compound, case, theory, remark, "excess energy per surface area (mean of both faces, relative to the crystal) [J/m²]", energy relative to the bulk monoclinic (P21/c) phase [meV per cation], magnitude of the difference between its faces' vacuum levels [eV]
unsupported (100) nanosheet comprising 4 cationic layers of c-HfO2 (Fm-3m), zero adsorbate coverage, r2SCAN on r2SCAN+rVV10 geometries, "not checked against measurements; the film left that phase as it relaxed, and what it became depends on the search", 1.161, 693.4, 0.00